Simulation summary

MgLaPd intermetallic (P6̄2m) by mBEEF → density of states within about 0.2 eV of the Fermi level 0.713 states/eV per atom
zirconium bismuth antimonide Zr₆BiSb (Pm3̄), neutral vacant antimony site (VSb), 32-atom cell, from the pure elements by DFT-LDA (remark: doubtful: it includes the strain energy of another functional's geometry) → formation energy 4.7 eV